When ZrMoSi (P-62m, hexagonal) is calculated with MACE-MPA-0 (machine-learned potential), the elastic constant C44 is 103.4 GPa, the Poisson's ratio (Hill average) is 0.295, the longitudinal speed of sound in a polycrystal is 6.764 km/s, the transverse speed of sound in a polycrystal is 3.647 km/s and the elastic Debye temperature is 473.1 K.